Computed values

1. MnGeP2 (manganese germanium phosphide) (I-42d): PBE0 μ_spin(Mn) 4.21 μB